Computed values

Task: estimate the HSE06 result for ordered CdS0.2Se0.2Te0.6 (R3m) (uniaxial [0001] strain of -0.8%).
Answer: mean lateral strain ε_lat 0.235 %

Task: estimate the HSE06 result for LaSc2NSe2 (P-3m1).
Answer: bulk elastic modulus 104 GPa

Task: estimate the PBEsol result for Sc2BiSbO8 (Cmmm).
Answer: formation energy -2.25 eV per atom

Task: estimate the AM05 result for α-Ti (uniaxial [11-20] strain of -1%).
Answer: lowest zone-centre optic mode frequency (negative when imaginary) 125.7 1/cm

Q: What does HSE06 give for MgHfZn4 (P6/mmm)?
A: The theoretical E_gap is 0.00 eV.

Q: What does HSEsol give for NiAlGe (F-43m) (remark: without LO-TO splitting)?
A: The highest-frequency Γ mode without LO–TO splitting is 300 1/cm.

Q: What does r2SCAN give for Na2CdSnSe4 (I-4)?
A: The hole effective mass (harmonic mean over directions) is 0.578 mₑ.

Task: estimate the LDA result for TiPtS4 (P-3m1).
Answer: DOS within ~0.2 eV of EF 0.249 states/eV per atom

Q: What does BLYP give for Ag4TiTe4 (I-42m) (under biaxial strain of -4.5% in the (110) plane)?
A: The average volume per atom is 31.4 Å^3/atom.

Measurements on HfB2 (P6/mmm) find a formation enthalpy of -1.163 eV/atom (hexagonal, 298 K).
Task: estimate the RPA@r2SCAN result for AlB2-type HfB2 (P6/mmm).
Answer: formation energy -1.03 eV per atom

Q: What does r2SCAN give for Y2RuP (Amm2)?
A: The DOS within ~0.2 eV of EF is 0.503 states/eV per atom, the mean Fermi velocity ⟨vF⟩ is 3.413 10⁵ m/s, the Drude ħω_p (rms average over x, y and z) is 2.889 eV and the orientation-averaged ρλ product is 23.25 10⁻¹⁶ Ω m².

Task: estimate the r2SCAN+SOC result for Y2Rh2Sb (Immm).
Answer: average volume per atom 21.1 Å^3/atom